Simulation summary

HSE06 gives ZrAu$_{2}$K$_{2}$Te$_{4}$ (P2) (C222 chemical order, 50% hetero-pairs) (remark: doubtful: it includes the strain energy of another functional's geometry) an E − E(C222 order, 100% unlike pairs) of 124.4 meV atom⁻¹.